DFT results

Formula  Space group  Method  Remark  Result
CaRuZn  Imma  r²SCAN  -  principal EFG component V$_{zz}$ at the Ca site -1.81 ×10²¹ V/m²; asymmetry parameter of the electric field gradient at Ca 0.52; Ca NQCC (absolute value) 1.79 MHz; highest zero-field quadrupole resonance frequency of the Ca nuclei 0.372 MHz; principal EFG component V$_{zz}$ at the Ru site 8.04 ×10²¹ V/m²; asymmetry parameter of the electric field gradient at Ru 0.27
monoclinic PtRu$_{2}$(NH$_{3}$)$_{10}$Cl$_{10}$  C2/m, No. 12  r2SCAN+rVV10  -  SOC-corrected cohesive energy 3.43 eV per atom
YPd2Ge2  I4/mmm  r²SCAN  -  interband part of Im ε(ω) at a photon energy of 3 eV 9.2; interband part of Im ε(ω) at a photon energy of 5 eV 7.9
triclinic La$_{4}$Zr$_{3}$O$_{12}$  P$\bar{1}$, No. 2  r²SCAN  -  bulk modulus of elasticity 144 GPa
orthorhombic MgRu$_{5}$Ga$_{6}$  Immm, No. 71  r²SCAN  -  CIE L* 76; CIELAB a* 1; b* 5; CIELAB chroma 6
Ba2Zn7In  P-4m2  r²SCAN  -  mean Bader atomic volume of barium 27.0 Å^3; mean Bader atomic volume of zinc 21.1 Å^3; mean Bader atomic volume of indium 26.1 Å^3
triclinic Fr$_{4}$PdSi$_{2}$O$_{7}$  P$\bar{1}$, No. 2  r²SCAN  -  hole effective mass along [111] 3.5 m0
cubic Ti$_{2}$CoIr  Fm$\bar{3}$m, No. 225  r²SCAN  metallic, and in good metals electrons carry most of the heat  Pugh's ratio B/G 2.33; longitudinal wave velocity 5.60 km s⁻¹; transverse elastic wave velocity v$_{t}$ 2.93 km s⁻¹; Debye sound velocity v$_{D}$ 3.28 km s⁻¹; T$_{Debye}$ 402 K; glass limit of κ$_{lat}$ 1.1 W/mK
rhombohedral HoAu$_{3}$Al$_{7}$  R$\bar{3}$c, No. 167  r²SCAN  -  5d orbital population per Ho atom (occupied states) 2.3; occupied Ho 5d band center relative to the Fermi level -2.55 eV; 5d orbital population per Au atom (occupied states) 9.5; occupied Au 5d band center relative to the Fermi level -6.18 eV; 3p orbital population per Al atom (occupied states) 2.3; occupied Al 3p band center relative to the Fermi level -3.87 eV
NaLi2ICl6  P1  r2SCAN+rVV10  -  V/N 25 A^3/atom
orthorhombic Sc$_{3}$Zr  Imm2, No. 44  r²SCAN  -  Sc 3d PDOS at E$_{F}$ (states/eV/Sc atom) 0.86; Zr 4d PDOS at E$_{F}$ (states/eV/Zr atom) 1.16
TaFeGe  P4/nmm  r²SCAN  -  nearest-neighbour Fe–Ge distance 2.47 Å; nearest-neighbour Ta–Ge distance 2.66 Å